1. amorphous InGaO_x (In/Ga = 1/2), O atom (neighbours Ga at 1.87 Å (which has 4 O), In at 2.11 Å (5 O), In at 2.19 Å (6 O); 2.53 Å from the defect) at an O vacancy (charge +2; the missing O was bonded to 3 Ga; nearest metals Ga at 1.9 Å, Ga at 2.2 Å, Ga at 2.6 Å, In at 2.8 Å and Ga at 3.1 Å), 1 eV line broadening, absolute energy scale set by the measured peak of ZnO: r2SCAN with a full core hole (remark: not checked against measurements; a learned potential made the glass; includes a lasting rearrangement of the glass) O K-edge absorption intensity at the top of peak 1 of 3 (as a cross section) 0.93 Mb, maximum cross-section σ_max of O K-edge absorption peak 2 of 3 1.04 Mb, O K-edge XAS peak height (absolute cross section, 3rd of 3 peaks) 0.30 Mb
2. amorphous InZnO_x (In/Zn = 1/1), O atom (neighbours Zn at 2.03 Å (which has 4 O), In at 2.18 Å (4 O), In at 2.42 Å (5 O), In at 2.42 Å (6 O); 2.07 Å from the defect) at an O vacancy (charge +2; the missing O was bonded to 1 In and 2 Zn; nearest metals Zn at 2.0 Å, Zn at 2.1 Å, In at 2.2 Å, Zn at 3.4 Å and Zn at 3.6 Å), 1 eV line broadening, absolute energy scale set by the measured peak of ZnO: r2SCAN with a full core hole (remark: not checked against measurements; a learned potential made the glass) O K-edge absorption intensity at the top of peak 1 of 2 (as a cross section) 0.87 Mb, maximum cross-section σ_max of O K-edge absorption peak 2 of 2 0.66 Mb